crystal  system  theory  remark  charge-state transition level (0/1-) under the CBM [eV]
interstitial molecular O2 in amorphous InGaZnO4  void-edge site that at charge 0 holds triplet O2 bound end-on to In, O–In = 2.62 Å, distal O not bonded to a metal  HSE06 (relaxed in HSE06)  a learned potential made the glass; not checked against measurements, and a related check on crystals missed; one site in one model  0.67